Computed values

Formula & Symmetry & Functional & Result \\
\hline
CaNi2(P2O7)2 & P1 & r²SCAN+U & effective mass of electrons at an angle of 5° to [1−11] 12 mₑ \\
NaUO3 & R3c & r²SCAN+U & distance between the nearest uranium and oxygen atoms 2.15 angstrom; distance between the nearest sodium and oxygen atoms 2.37 angstrom \\
monoclinic Cs8O3I2 & C2/m & r²SCAN+rVV10 & average Bader charge of Cs 0.75 e; average Bader charge of O -1.45 e; average Bader charge of I -0.83 e \\
KO4H4F & Pbca & hybrid DFT (HSE06) & calculated direct band gap 6.97 eV; calculated electronic band gap E_g with SOC included 6.97 eV \\
orthorhombic La2Pt5Ga3 & Ibam & DFT (r2SCAN) & plasma energy 2.71 eV; √⟨v_F²⟩ 3.26 ×10⁵ m/s; ρλ 23.9 ×10⁻¹⁶ Ω m²; lowest free-carrier plasma energy 2.47 eV; ω_p,max 2.88 eV; best-axis ρλ 20.6 ×10⁻¹⁶ Ω m² \\
cubic BaSrZnIn & F-43m & DFT (r2SCAN) & N_5d(E_F) of Ba in states/(eV·Ba atom) 0.74; N_4d(E_F) of Sr in states/(eV·Sr atom) 0.55; N_3d(E_F) of Zn in states/(eV·Zn atom) 0.007; N_5s(E_F) of In in states/(eV·In atom) 0.030; N_5p(E_F) of In in states/(eV·In atom) 1.79 \\
rhombohedral SrPdPt2Ga4 & R-3m & DFT (r2SCAN) & real permittivity ε′ at 633 nm -6.8; dielectric loss factor ε″ at 633 nm wavelength 12 \\
C18H13Br3N2O & P-1 & r²SCAN+rVV10 & average volume per atom 11 Å3/atom \\
monoclinic NiPt5 & C2/m & DFT (r2SCAN) & elastic constant C46 17.6 GPa \\
hexagonal Y3NiIn3Sn2 & P-62m & DFT (r2SCAN) & In 5p orbital occupancy per atom 2.2; E_F-referenced center of mass of the occupied In 5p partial DOS -3.36 eV; Sn 5s orbital occupancy per atom 1.3; E_F-referenced center of mass of the occupied Sn 5s partial DOS -7.98 eV; Sn 5p orbital occupancy per atom 3.0; E_F-referenced center of mass of the occupied Sn 5p partial DOS -2.79 eV \\
cubic InRh5S8 & F-43m & DFT (r2SCAN) & average volume per atom 18 Å3/atom \\
monoclinic La8ZnGa2 & C2/m & DFT (r2SCAN) & plasma energy 2.10 eV; √⟨v_F²⟩ 2.38 ×10⁵ m/s; ρλ 28.8 ×10⁻¹⁶ Ω m²; lowest free-carrier plasma energy 1.84 eV; ω_p,max 2.30 eV; best-axis ρλ 25.0 ×10⁻¹⁶ Ω m² \\